Calculations on CsCuS [Cmcm] with r2SCAN yield an electron effective mass of 0.38 m_e.
Calculations on CuYZn4 [R3m] with HSE06 (remark: without LO-TO splitting) yield a highest zone-center phonon of 241 cm-1.
Calculations on HfNb2Mo3 [Cmmm] with HSE06 yield a density of states within about 0.2 eV of the Fermi level of 0.839 states/eV per atom.
With PBEsol+DMFT, we obtain for MnGaGe [P4/nmm] (-1.2% biaxial strain in the (100) plane) a calculated band gap of 0.0 eV.